LDA run on BaPbTiSnO6 [F-43m] (remark: doubtful: it includes the strain energy of another functional's geometry) finished: energy of mixing from Ba2TiSnO6 and Pb2TiSnO6 in the Fm-3m structure = -0.725 meV/atom